Computed values

| Formula | Space group | Case | Functional | Result |
|---|---|---|---|---|
| HfLi2O3 | #65 | - | SevenNet-0+D3(BJ) (machine-learned potential) | lowest optical phonon at the zone centre (negative if imaginary) 196.2 cm⁻¹ |
| Cd4ZnTe5 | I-4m2 | - | N12 | lowest optical phonon at the zone centre (negative if imaginary) 25.36 cm⁻¹ |
| In3Al4Sb7 | R3m | - | GGA-PBEsol | lowest optical phonon at the zone centre (negative if imaginary) 22.95 cm⁻¹; mean lattice thermal conductivity at 300 K 11.00 W/(m K); lattice thermal conductivity across the c axis at 300 K 12.54 W/(m K); lattice thermal conductivity along the c axis at 300 K 7.912 W/(m K); mean lattice thermal conductivity at 300 K with a single isotope of each element 11.09 W/(m K) |
| Ga3BP4 | P-4m2 | - | r2SCAN meta-GGA | lowest optical phonon at the zone centre (negative if imaginary) 95.12 cm⁻¹; mean lattice thermal conductivity at 300 K 37.64 W/(m K); lattice thermal conductivity across the c axis at 300 K 40.29 W/(m K); lattice thermal conductivity along the c axis at 300 K 32.35 W/(m K); mean lattice thermal conductivity at 300 K with a single isotope of each element 39.77 W/(m K) |
| SnS2 | #72 | - | rVV10 | lowest optical phonon at the zone centre (negative if imaginary) 53.07 cm⁻¹ |
| Sc2MgSe4 | #121 | - | MACE-MPA-0+D3(BJ) (machine-learned potential) | lowest optical phonon at the zone centre (negative if imaginary) 75.17 cm⁻¹ |
| Cd3Mg2S5 | #166 | -1% isotropic strain within the (10-10) plane | GGA-PBEsol | lowest optical phonon at the zone centre (negative if imaginary) 53.76 cm⁻¹ |
| SiS2 | #182 | - | SevenNet-l3i5 (machine-learned potential) | lowest optical phonon at the zone centre (negative if imaginary) -142.8 cm⁻¹ |
| PbAuSc | #216 | - | DFT-LDA | lowest optical phonon at the zone centre (negative if imaginary) 140.9 cm⁻¹ |
| fluorite-type Sn2Pt | #225 | -2.4% isotropic strain within the (110) plane | GGA-PBEsol | lowest optical phonon at the zone centre (negative if imaginary) 124.1 cm⁻¹ |
| CsTlIn2Cl4 | P2/m | - | AM05 | lowest optical phonon at the zone centre (negative if imaginary) -50.30 cm⁻¹ |
| HfMgSiO5 | #9 | at 12 GPa | GGA-PBEsol | lowest optical phonon at the zone centre (negative if imaginary) -27.40 cm⁻¹; mean electronic relative permittivity 3.521; long-wavelength refractive index (mean over directions) 1.876 |